1. Cs2ThBr3Cl2I in Fmm2: DFT (r2SCAN) (remark: doubtful: the cell and its end members may not have kept one structure) energy of mixing from Cs2ThBr5I and Cs2ThCl5I in the I4mm structure -0.492 meV/atom